{"formula": "A15 V3Ir", "sg": "Pm-3n", "xc": "LAK", "DOS near E_F (about ±0.4 eV) [states/eV per atom]": 0.657}
{"formula": "AlGaAs2", "sg": "P4/mmm", "xc": "PBE", "DOS near E_F (about ±0.4 eV) [states/eV per atom]": 0.441}
{"formula": "θ-TaN", "sg": "P-6m2", "case": "Hf substitutional on Ta (Hf(Ta)), 1 in 18", "xc": "r²SCAN", "remark": "doubtful", "DOS near E_F (about ±0.4 eV) [states/eV per atom]": 0.128}
{"formula": "B2 FeAl", "case": "Si substitutional on Al (Si(Al)), 1 in 16", "xc": "PBEsol", "DOS near E_F (about ±0.4 eV) [states/eV per atom]": 1.043, "degree of spin polarisation around E_F [%]": -53.70, "net spin magnetisation per cell [μB]": 9.777, "largest single-site spin moment (m_max) [μB]": 0.981}
{"formula": "Fe3Co4Ni5", "sg": "Pmm2", "case": "Au substitutional on Co (Au(Co)) (site 1 of 4), 25% Au", "xc": "PBEsol", "DOS near E_F (about ±0.4 eV) [states/eV per atom]": 0.848, "degree of spin polarisation around E_F [%]": -51.88, "net spin magnetisation per cell [μB]": 16, "largest single-site spin moment (m_max) [μB]": 2.874}
{"formula": "Ag", "xc": "WC", "remark": "doubtful", "DOS near E_F (about ±0.4 eV) [states/eV per atom]": 0.288}
{"formula": "GaTa4Se8", "sg": "F-43m", "xc": "PBE", "remark": "doubtful", "DOS near E_F (about ±0.4 eV) [states/eV per atom]": 0.406}
{"formula": "ordered Hf0.5Zr0.5Mo2", "sg": "F-43m", "xc": "r²SCAN", "DOS near E_F (about ±0.4 eV) [states/eV per atom]": 0.548}